DFT results

We ran LAK on r²SCAN geometries on a metal with a share of the trapped electrons at interstitial H (charge -1; with two electrons trapped on metals) in amorphous In-Ga-Zn oxide (In:Ga:Zn = 3:1:1) (remark: such values missed their lab check, which had only other elements; a learned potential made the glass; most sites may ionize in a larger cell; some sites aren't minima in HSE06; most sites include a lasting rearrangement of the glass; most sites are probably less stable than at charge +1) and found that its unsigned ¹¹⁵In QCC (C_Q), avg. of the 9 sites with In–O CN of 5 is 191 MHz. We ran HSE06 on r²SCAN geometries on the nearest metal to an H on metal at an O vacancy holding two H (charge 0) in amorphous In-Ga-Zn oxide (In:Ga:Zn = 5:1:3) (remark: such values missed their lab check, which had only other elements; a learned potential made the glass; some sites include a lasting rearrangement of the glass) and found that its ¹¹⁵In C_Q magnitude (mean of 8 In sites) is 272 MHz, its smallest ¹¹⁵In NMR quadrupolar coupling magnitude C_Q among 8 sites where the atom in question is indium is 165 MHz, its maximum magnitude of the ¹¹⁵In quadrupolar coupling constant C_Q over 8 In sites is 462 MHz, its variability (1 SD) in the magnitude of the ¹¹⁵In QCC (C_Q) across 8 In-occupied sites is 105 MHz, its mean absolute value of C_Q(In-115) over the 4 sites bonded to 4 O plus 1 H is 215 MHz and its mean absolute value of C_Q(In-115) over the 3 sites bonded to 5 O plus 1 H is 285 MHz. When a metal with a share of the trapped electrons at an O vacancy holding one H (charge -1; with two electrons trapped on metals) in glassy InGaZnO4 is calculated with r2SCAN (remark: such values missed their lab check, which had only other elements; a learned potential made the glass; most sites may ionize in a larger cell; some sites aren't minima in HSE06; some sites include a lasting rearrangement of the glass; most sites are probably less stable than at charge +1), the ¹¹⁵In C_Q magnitude (mean of 50 In sites) is 275 MHz, the smallest ¹¹⁵In NMR quadrupolar coupling magnitude C_Q among 50 sites where the atom in question is indium is 75 MHz, the maximum magnitude of the ¹¹⁵In quadrupolar coupling constant C_Q over 50 In sites is 530 MHz, the variability (1 SD) in the magnitude of the ¹¹⁵In QCC (C_Q) across 50 In-occupied sites is 101 MHz, the unsigned ¹¹⁵In QCC (C_Q), avg. of the 14 sites with In–O CN of 3 is 348 MHz and the unsigned ¹¹⁵In QCC (C_Q), avg. of the 22 sites with In–O CN of 4 is 251 MHz.